Compound & Symmetry & Case & Functional & E$_{vac}$ − E$_{CBM}$ [eV] & measured \\
\hline
ilmenite-type LiNbO3 & R-3 & (0001) surface, 14.2 Å film & optB88-vdW & 3.1 & LiNbO3 (R3c): electron affinity = 1.5 eV \\
Cs$_{2}$TeI$_{6}$ & #225 & (111) facet, film thickness 20.1 Å & PW91 & 4.4 & - \\